Simulation summary

| Crystal | Symmetry | Functional | Small-sphere absorption in water over the 400–700 nm range [μm²/μm³] | Small-sphere absorption in water over the 700–1350 nm range [μm²/μm³] |
|---|---|---|---|---|
| BaCo2In9 | P6/mmm | r²SCAN | 10 | 2.8 |
| monoclinic Ag5BiS6 | C2/m, #12 | r²SCAN | 25 | 6.2 |
| tetragonal Ca2IrAu3Ga4 | P-4m2, #115 | r²SCAN | 24 | 4.2 |
| tetragonal Sc5PdZn4 | P4/mmm, #123 | r²SCAN | 20 | 8.0 |
| tetragonal MgRh2Ge2 | I4/mmm, #139 | r²SCAN | 17 | 6.4 |
| monoclinic Ca2MgGa3 | Cm, #8 | r²SCAN | 13 | 4.2 |
| ZrTiNi4 | F-43m | r²SCAN | 14 | 2.7 |
| Ca3Pt2P4 | C2/m | r²SCAN | 11 | 8.0 |
| MgZrAgSn | Pmmm | r²SCAN | 15 | 6.0 |
| tetragonal YPdAs2 | P4/nmm, #129 | r²SCAN | 22 | 5.1 |
| AuCu3-type YIn3 | Pm-3m | r²SCAN | 13 | 3.5 |
| LaMg6Ag6 | Immm | r²SCAN | 26 | 2.5 |